[r²SCAN] AgPt₄ (space group R3̄m), neutral Pt vacancy defect (next to 12 Pt), supercell of 35 atoms, under silver-rich conditions: formation energy = 0.53 eV
[HSE06] D011 nickel trialuminide, Cd on the Al site (3-fold site), on 1 of 24 sublattice sites: density of states within about 0.4 eV of the Fermi level = 0.246 states/eV per atom